First-principles data

compound	system	theory	remark	result
polar orthorhombic Hf₀.₅Zr₀.₅O₂ with Sn substituting for 6.25% of the cations	(001) film at 0% biaxial strain, one quasi-random Hf15Zr15Sn2O64 cell, uniform polarization reversal with oxygen crossing the cation planes, through Pbcm	DFT (r2SCAN)	not checked against measurements	energy barrier for polarization reversal 164.6 meV per formula unit; energy of the switched state referenced to the as-built state, dopants staying on the same sites 0.8 meV per formula unit; Ps = ΔP/2 along the c axis 70.8 μC/cm2
gaseous BCl2(Me-amd)	name: dichloro(N,N'-dimethylacetamidinato)borane	G0W0@ωB97X-D3(BJ)//ωB97X-D3(BJ)	-	binding energy of occupied level 7 counted down from the HOMO, degenerate levels counted once 13.3 eV; binding energy of occupied level 8 counted down from the HOMO, degenerate levels counted once 13.7 eV; binding energy of occupied level 9 counted down from the HOMO, degenerate levels counted once 14.8 eV; binding energy of occupied level 10 counted down from the HOMO, degenerate levels counted once 15.0 eV; binding energy of occupied level 11 counted down from the HOMO, degenerate levels counted once 15.4 eV; binding energy of occupied level 12 counted down from the HOMO, degenerate levels counted once 15.7 eV